First-principles data

| compound | symmetry | system | functional | remark | average rate of phonon scattering by defects at 2 THz from bond-stiffness changes alone [ns⁻¹] | average rate of phonon scattering by defects at 3 THz from bond-stiffness changes alone [ns⁻¹] | average rate of phonon scattering by defects at 4 THz from bond-stiffness changes alone [ns⁻¹] | average rate of phonon scattering by defects at 6 THz from bond-stiffness changes alone [ns⁻¹] | average rate of phonon scattering by defects at 8 THz from bond-stiffness changes alone [ns⁻¹] | average rate of phonon scattering by defects at 12 THz from bond-stiffness changes alone [ns⁻¹] |
|---|---|---|---|---|---|---|---|---|---|---|
| 4H-SiC | P63mc | Fe on Si's site, 4H polytype, hexagonal (h) Si site, charge +1, 1 unpaired electron, no free-carrier scattering, 1e20 defects/cm³ | r2SCAN + T-matrix and Boltzmann transport | this method missed its lab check on dopants that give free carriers; the defect's scattering is probably a little low; leaves out scattering by the defect's spin or reorientation | 0.067 | 0.33 | 1.0 | 5.5 | 53 | 58 |